Q: What does DFT-r2SCAN give for Ba2ZnO2I2 (space group C2/m) (on the lattice of Sr2ZnO2I2)?
A: The average nearest-neighbour interatomic distance is 2.448 Å.

Q: What does DFT-PBEsol give for TaNiRhZn (space group I4̄m2)?
A: The single-crystal elastic constant C13 is 189.5 GPa, the single-crystal elastic constant C33 is 337.2 GPa, the single-crystal elastic constant C44 is 99.84 GPa, the Drude plasma energy ħω_p along the c axis is 1.141 eV, the ρ × λ parallel to the c axis is 86.55 10⁻¹⁶ Ω m² and the Poisson's ratio (Voigt–Reuss–Hill average) is 0.364.

Task: estimate the DFT-r2SCAN result for Ag2CuSbSe4 (space group I-42m).
Answer: formation energy from the elements -0.16 eV/atom

Task: estimate the DFT-PBEsol result for Al₄P₂AsSb (space group I4̄).
Answer: reciprocal of the direction-averaged inverse hole effective mass 0.367 mₑ, Hill-averaged shear modulus G_H 38.99 GPa, Young's modulus (Voigt–Reuss–Hill average) 99.35 GPa, single-crystal elastic constant C11 109.1 GPa and single-crystal elastic constant C12 55.20 GPa

Q: What does DFT-r2SCAN give for Ta₂V₃ (space group Fmmm)?
A: The minimum optical phonon frequency ω_min at the Γ point (imaginary modes negative) is 57.18 cm^-1.

Task: estimate the DFT-HSE06 result for SrMgCu₂Zn₂ (space group P3̄m1).
Answer: N(E) within ~0.2 eV of E_F 0.374 states/eV per atom

Task: estimate the DFT-HSE06 result for NbRhCu4 (space group F-43m) (at 9 GPa).
Answer: volume per atom 12.2 Å³/atom

Q: What does DFT-PBEsol give for FrGaO₂ (space group I4̄2d) (-1.2% (001) biaxial strain)?
A: The volume per atom is 18.0 Å³/atom.

Q: What does SevenNet-l3i5+D3(BJ) (machine-learned potential) give for NbRhSi (space group F4̄3m)?
A: The minimum optical phonon frequency ω_min at the Γ point (imaginary modes negative) is 222.9 cm^-1.

Q: What does r2SCAN+D4+SOC give for alpha-As₂Te₃ (space group C2/m) (-2% (001) biaxial strain)?
A: The energy relative to the unstrained structure is 4.573 meV/atom and the average in-plane stress (σ_xx + σ_yy)/2 (tensile > 0) is -1.298 GPa.

Task: estimate the DFT-r2SCAN result for CsRbMg₂As₂ (space group P4mm) (using the CsRbMg₂P₂ cell parameters).
Answer: theoretical E_g^dir 1.861 eV

Q: What does BEEF-vdW give for TiIrGa₅ (space group P4/mmm)?
A: The volume per atom is 16.8 Å³/atom.